First-principles data

formula  symmetry  case  theory  remark  result
bare Co(0001)  -  ordered monolayer of the alkyne C12H5F17 (R-C≡CH → RCC* + ½ H2, R = 1H,1H,2H,2H-perfluorodecyl), 3.81 molecules per nm², 2 per cell  rev-vdW-DF2  not checked against measurements  average reaction energy per adsorbate (uncoated surface and gas as reference, negative = favourable) -2.76 eV; energy change per unit area on reaction of the gas with the uncoated surface (negative if energy is released) -10.5 eV/nm²; Φ_bare 5.23 eV
Zn_Si point defect close to the interface of amorphous SiO2 on amorphous InGaZnO4  -  z = 1.0 Å into a-SiO2 (z = 0 at interface 1), bonding neighbors: 4 O  hybrid DFT (HSE06)  one site in one model; one charge is only metastable; includes a wider rearrangement of the stack; involves a charge at which the stack's own anions bond to each other; not converged with the cell's size; this method missed its lab check  Fermi level above the amorphous InGaZnO4 VBM at which charge states +1 and 0 have equal formation energy 2.99 eV; Ec − E(+1/0), amorphous InGaZnO4 -0.36 eV; Fermi level above the amorphous SiO2 VBM at which charge states +1 and 0 have equal formation energy 3.43 eV; Ec − E(+1/0), amorphous SiO2 4.04 eV
solid GaF3  R-3c  etch reaction GaF3(s) + 2 C2H6(g) → GaF(C2H5)2(g) + 2 HF(g)  RPBE//r2SCAN+rVV10  only r2SCAN+rVV10 has a lab check's verdict  total reaction energy per atom removed 2.83 eV
interstitial H in amorphous In-Ga-Zn oxide (In:Ga:Zn = 5:1:6)  -  162-atom sample no. 6  HISS + transition-state theory with r2SCAN prefactors  a learned potential made the glass; the activation energy is too high, to judge by measurements  log₁₀ Dq (cm² s⁻¹), q = +1, at 100 °C -14.2; log₁₀ Dq (cm² s⁻¹), q = +1, at 200 °C -11.6; log₁₀ Dq (cm² s⁻¹), q = +1, at 300 °C -10.0; log₁₀ Dq (cm² s⁻¹), q = +1, at 400 °C -8.8
the product complex of the gas-phase ligand exchange InCl3 + Ga(CH3)3 → In(CH3)Cl2 + Ga(CH3)2Cl  -  singlet  r2SCAN-D4//ωB97X-D3(BJ)  not checked against measurements  ΔH(298 K) relative to separated reactants -171.3 kJ/mol
platinum dialuminide  Fm-3m, cubic  Li dopant on a Pt site  optB86b-vdW on r2SCAN geometries  not checked against measurements  defect formation energy of dissolved Li, chemical potentials fixed by bulk Li and bulk Pt 3.38 eV
a-In-Zn-O (cation ratio In:Zn = 2:1)  -  In atom (with a share of the trapped electrons; neighbours O at 2.18, 2.18 and 2.21 Å; nearest metal Zn at 2.76 Å; 2.22 Å from the defect) at an O vacancy (charge 0; the missing O was bonded to 1 In and 3 Zn; nearest metals Zn at 1.9 Å, In at 2.2 Å, Zn at 2.3 Å, Zn at 2.3 Å and In at 3.3 Å)  DFT (r2SCAN)  such values missed their lab check, which had only other elements; a learned potential made the glass; includes a lasting rearrangement of the glass  C_Q(¹¹⁵In) -242 MHz; EFG asymmetry parameter η 0.73
[Cu(C5HF6O2)(H2O)4]+ in water  -  octahedral, doublet, ligand bound by 2 carbonyl O; ligand, in any protonation state: hexafluoroacetylacetonate  ωB97M-V/SMD//B3LYP-D4 with no outer waters  -  HOMO energy -9.733 eV; E_LUMO (possibly a diffuse state) -0.890 eV; Gibbs energy of solvation in a continuum solvent -306.3 kJ/mol; dipole moment μ about the centre of mass 16.03 D
substrate-free ZrO2 film with a thickness of 6 cation layers, cut parallel to the (100) plane of the polar Pca21 crystal  -  polar axis [001], bare (1×2) slab, 1 Ba on Zr sites and 1 oxygen vacancy per 51 Å², dopants in the topmost cation layer  PBEsol on r2SCAN+rVV10 geometries  the same calculation in r2SCAN+rVV10 missed its lab check; the doped film is only metastable  segregation energy of Ba from the film's middle, negative if favorable -2.459 eV per Ba
monoclinic HfO2  P21/c  F on O's site next to Ti on Hf's site, charge -1, spin 1, on the O site with 3 Hf at a mean 2.08 Å, about C1 symmetry, nucleus: O with 3 Hf at 2.10 to 2.19 Å and 1 Ti at 2.23 Å, 2.23 Å from the atom with the most spin  hybrid DFT (HSE06)  the sign means little, as η is near 1  CQ(¹⁷O) 0.65 MHz; EFG asymmetry parameter η 0.99
α-quartz SiO2  P3221  vacancy of O next to interstitial H, net spin 1 μB at charge 0 and 0 μB at charge -1, in a metastable form at charge 0  DFT (r2SCAN)  one charge is never the lowest (negative U)  configuration coordinate displacement ΔQ for the 0/-1 transition 8.38 amu^½ Å; ΔR_max between charge states 0 and -1 1.51 Å
free-standing β-Ga2O3 (100) slab (C2/m phase) with 6 cation layers  -  hkl in the 12.2 × 3.0 × 5.8 Å setting, 2×1 supercell, unpassivated, 2 Zn-substituted Ga sites and 1 O vacancy per 35 Å² cell, dopants in the first cation layer from the surface  one-shot HSE06 on r2SCAN+rVV10 orbitals and geometries  the same calculation in r2SCAN+rVV10 missed its lab check  Zn dopant segregation energy from the center of the film (negative favors segregation) -0.431 eV per Zn
cubic yttrium oxide  -  Ca dopant on an Y site next to a Hf dopant on an Y site, charge +1, spin 1/2, on the Y site with 6 O at a mean 2.28 Å and the Y site with 6 O at a mean 2.28 Å, about C1 symmetry, nucleus: Y with 6 O at 2.17 to 2.53 Å, 2.53 Å from the atom with the most spin  r2SCAN on HSE06 geometries  the isotropic part lacks core polarization  ⁸⁹Y isotropic hyperfine coupling constant 7.88 MHz; anisotropic ⁸⁹Y hyperfine parameter b (A∥ = a + 2b) -1.87 MHz
gas-phase reaction CuMe → Cu + Me  -  -  a collision-limit estimate on CCSD(T)//PBE0-D3(BJ)  not checked against measurements; the program warned about an electronic state  common logarithm of an upper bound on the high-pressure-limit rate constant in s⁻¹ at 200 °C -11.1; common logarithm of an upper bound on the high-pressure-limit rate constant in s⁻¹ at 300 °C -6.3; common logarithm of an upper bound on the high-pressure-limit rate constant in s⁻¹ at 400 °C -3.0
rock-salt PbSe  Fm-3m  Hf on Pb's site, in the growth that favours it most, with chemical potentials relative to the elements of -1.96 eV for Hf and 0 eV for Pb  r2SCAN+rVV10 with HSE06 band edges  not checked against measurements  formation energy at the VBM for charge state +2 -0.91 eV; formation energy with the Fermi level at midgap -0.19 eV
(100) facet of HfF4  -  ligand transfer F* + BCl3 → Cl* + BFCl2, which hands Cl to a top Hf atom (originally bonded to 6 F; already with 1 Cl in place of as many F), simulation cell with a 1.52 nm² cross-section parallel to the surface  ωB97M-V//r2SCAN+rVV10  not checked against measurements  relative energy of the most stable bound configuration found, referenced to the separated reactants -1.07 eV; reaction energy from the most strongly bound state found to the separated products 0.92 eV
reaction Ir(MeCp)(chd)* → Ir(MeCp)* + chd* on Ir(211) precovered with 5.5 H per nm²  -  1.82 nm² cell, chd: 1,3-cyclohexadiene  RPBE//rev-vdW-DF2  an adsorbate's ring lies on the surface, and has nearly left its metal  transition-state energy relative to the adsorbed reactant 0.44 eV
ferroelectric lithium tantalate  -  Ca dopant on a Li site  DFT (r2SCAN)  -  shortest Ca–O bond length, q = +1 2.19 Å; Ca off-site displacement, q = +1 0.29 Å
MgO  Fm-3m  La on Mg's site, charge +1  HSE06 (partly with r2SCAN force constants) + T-matrix  not checked against measurements; the defect's scattering is probably a little low; a charged defect's resonance can depend on the cell's size  f_res,min from the phonon scattering phase shifts, sharp or broad resonance 3.8 THz
gaseous NiH(Me-amd)  -  Me-amd: N,N'-dimethylacetamidinate  PW6B95-D3(BJ)//ωB97X-D3(BJ)  the singlet is spin-contaminated, so the true gap may be twice this  singlet energy relative to the triplet 19.1 kJ/mol
a-In-Zn-O (cation ratio In:Zn = 5:1)  -  O atom (bonded to 1 In and 2 Zn at 1.91 to 2.07 Å), melt-quench model no. 3, without defects  HSE06 on r2SCAN geometries  such values missed their lab check; a learned potential made the glass  ¹⁷O QCC (C_Q) 4.64 MHz
surface reaction Ti(CH3)Cl3* → Ti(CH2)Cl3* + H* on the silicon-terminated (111) face of C54-phase TiSi2 at an initial CH3 coverage of 8.8 per nm²  -  1.36 nm² of surface per periodic cell  harmonic transition-state theory on RPBE//rev-vdW-DF2  the surface itself rearranges; an adsorbed state may be short-lived; it may split as it lands; the layer rearranges into a higher form than its reference, and a lower one may exist; may include a further rebuilding of the surface; may be too fast, as any rise to the separated fragments isn't counted; the reactant is unbound in this method, so this means little  log10 of the rate constant of the forward reaction in s⁻¹ at 200 °C -29.3; log10 of the rate constant of the forward reaction in s⁻¹ at 300 °C -22.4; log10 of the rate constant of the forward reaction in s⁻¹ at 400 °C -17.5
amorphous InGaZnO_x (In/Ga/Zn molar ratio 1/3/6)  -  Ga atom (neighbours O at 1.82, 1.83 and 1.88 Å; H at 1.61 Å; nearest metal Zn at 2.91 Å; 1.61 Å from the defect) at an O vacancy holding two H (charge 0; as two H on metals; the missing O was bonded to 1 Ga and 3 Zn; nearest metals Ga at 1.6 Å, Zn at 2.1 Å, Zn at 2.2 Å, Zn at 2.7 Å and Zn at 3.4 Å)  LAK on r2SCAN geometries  such values missed their lab check; a learned potential made the glass  ⁷¹Ga quadrupolar coupling constant C_Q 8.3 MHz; EFG asymmetry parameter η 0.19
a-InGaZnO4 functionalized with OH at 6.9 groups/nm²  -  F atom (in a molecule with no bond to the surface; bonded to Xe; accepting an H bond from O; one of 2 alike) of intact adsorbed XeF2, coverage 0.86 × 10¹⁴ cm⁻²  PBEsol ΔSCF on r2SCAN+rVV10 geometries  not checked against measurements; one small patch, and a learned potential made the glass; the surface is metastable, as it has a lower form; at best metastable, as a reacted form is lower; less sure, as electrons probably drifted into a level that the hole pulls down; a charge-transfer final state, so the main line may lie higher  EB(F 1s) − EB(F 1s, F bonded to Xe in XeF2 gas) -1.56 eV